Calculated properties

- monoclinic MgSnZn2O4 (Pm): GGA-PBEsol energy of formation -1.6 eV per atom
- tetragonal TiFeCoNi (P4mm): GGA-PBE net moment 0.8 μB per atom
- monoclinic ordered W0.5Mo0.5O3 (P2_1), [010] axis strained uniaxially by -3%: GGA-PBE energy relative to the unstrained cell -0.395 meV/atom, uniaxial stress, positive in tension -0.443 GPa
- MgCu2-type SrPd2, lattice parameters set to SrRh2 values: r²SCAN (remark: without LO-TO splitting) top optical phonon 249 cm⁻¹
- orthorhombic InGaSTe (Pmn2_1), [100] axis strained uniaxially by +1.5%: HSE06@PBE computed smallest direct gap 1.410 eV
- orthorhombic Ga4P2AsSb (Amm2): PET-OMat-S (machine-learned potential) (remark: without LO-TO splitting) top optical phonon 325 cm⁻¹
- rhombohedral YLuO3 (R3c), [11-20] axis strained uniaxially by -0.75%: GGA-PBEsol computed band gap 4.2 eV
- monoclinic CoRuNi2Ge4 (Pm), [010] axis strained uniaxially by -2.4%: GGA-PBEsol longest distance from Co to its first shell of neighbours 2.578 Å, mean transverse strain 0.858 %
- tetragonal BST50 (BaSrTi2O6) (P4/mmm), +1.5% axial strain along [001] at fixed cross-section: GGA-PBE mean electron mass 0.61 electron masses
- trigonal In2AlSb2As (P3m1): GGA-PBE volume 32 Å³ per atom
- rhombohedral In7PAs6 (R3), +1.5% biaxial strain parallel to (11-20): PET-OMat-S (machine-learned potential) energy relative to the unstrained cell 4.011 meV/atom, mean in-plane stress, positive in tension 1.439 GPa
- RbBr (Pm-3m), +2% biaxial strain in the (001) plane: PBEsol+D3(BJ) lowest optical phonon at the zone centre (negative if imaginary) 82.90 cm⁻¹, mean electronic relative permittivity 3.065, long-wavelength refractive index (mean over directions) 1.751, birefringence (extraordinary less ordinary index) -0.003 [lab value: unstrained RbBr (phase not stated): electronic permittivity 2.3 (from n squared); unstrained RbBr (rock-salt, Fm-3m): refractive index 1.5646 (at 486 nm)]
- Si8C7Ge (Pm), -1% biaxial strain in the (100) plane: PET-OMat-S (machine-learned potential) energy relative to the unstrained cell 2.857 meV/atom, mean in-plane stress, positive in tension -4.033 GPa
- rutile zinc difluoride, [001] axis strained uniaxially by -3%: PET-OMat-S (machine-learned potential) energy relative to the unstrained cell 3.914 meV/atom, uniaxial stress, positive in tension -3.413 GPa
- defect chalcopyrite mercury thiogallate, [001] axis strained uniaxially by +2%: HSE06@PBE computed band gap 2.7 eV [lab value: unstrained HgGa2S4 (I-4): band gap 2.84 eV (single crystal, photoelectric measurements)]
- tetragonal ScH2F (P4/mmm), lattice parameters set to InH2F values: GGA-PBE shear modulus (Hill average) 21.59 GPa, Young's modulus (Hill average) 56.07 GPa, elastic constant C11 131.7 GPa, elastic constant C12 6.91 GPa, elastic constant C13 1.69 GPa